First-principles data

Task: estimate the a mean-field microkinetic model on r²SCAN+rVV10//rev-vdW-DF2 (worse than guessing on published processes) result for three-step thermal ALD of Ir on Ir(111) ([Ir(cod)(EtCp)] → CH3CH2I → H2) (doses: 10 Pa for 2 s then 100 Pa for 10 s then 100 Pa for 10 s, with 5 s purges, cod: 1,5-cyclooctadiene) (remark: this model missed its lab check; the model has no sink for the precursor's carbon, so any that stays limits growth; no growth of Ir, with solid C favoured; that may be false, as this functional puts deposition too far uphill).
Answer: net Ir atom uptake per ALD cycle at 200 °C 0.00 atoms/nm²